First-principles data

- MoNbN<sub>2</sub> (space group Pmm2, #25): PET-OMat-S (machine-learned potential) ΔE<sub>f</sub> -0.78 eV per atom
- InB3N4 (space group P-43m): PBEsol+D3 (remark: doubtful: it includes the strain energy of another functional's geometry) ΔE<sub>f</sub> -0.63 eV per atom
- NbMoSi (space group P3m1, #156): GGA-PBEsol ΔE<sub>f</sub> 0.05 eV per atom
- TiHfN<sub>2</sub> (space group P-6m2, #187): r2SCAN meta-GGA ΔE<sub>f</sub> -1.80 eV per atom
- WTa (space group P4/nmm, #129): PET-OMAD-S (machine-learned potential) ΔE<sub>f</sub> -0.06 eV per atom
- Al<sub>3</sub>CuCo (space group P3m1, #156): PET-OMat-S (machine-learned potential) ΔE<sub>f</sub> -0.39 eV per atom
- InRu<sub>2</sub>W (space group Fm-3m, #225): PET-MAD-S 1.6 (machine-learned potential) ΔE<sub>f</sub> 0.08 eV per atom
- HgK<sub>2</sub>O<sub>2</sub> (space group I4/mmm, #139): GGA-PBE ΔE<sub>f</sub> -1.08 eV per atom
- YPS<sub>4</sub> (space group I-4, #82): GGA-PBEsol ΔE<sub>f</sub> -0.93 eV per atom
- LiSr (space group Pm-3m, #221): PET-OMat-S (machine-learned potential) ΔE<sub>f</sub> 0.03 eV per atom
- SnAg<sub>2</sub> (space group Fm-3m, #225): GGA-PBEsol ΔE<sub>f</sub> 0.14 eV per atom
- Sc<sub>2</sub>Ni<sub>3</sub>S<sub>2</sub> (space group R-3m, #166): GGA-PBE ΔE<sub>f</sub> -0.77 eV per atom
- TiNb<sub>2</sub>C<sub>3</sub> (space group P-3m1, #164): GGA-PBEsol ΔE<sub>f</sub> -0.75 eV per atom
- Si<sub>3</sub>NbN<sub>4</sub> (space group Pm-3m, #221): GGA-PBEsol ΔE<sub>f</sub> -0.01 eV per atom
- Ag3Rh (space group P-6m2): PET-OMat-S (machine-learned potential) ΔE<sub>f</sub> 0.13 eV per atom
- AuRbTe (space group P6<sub>3</sub>/mmc, #194): GGA-PBEsol ΔE<sub>f</sub> -0.63 eV per atom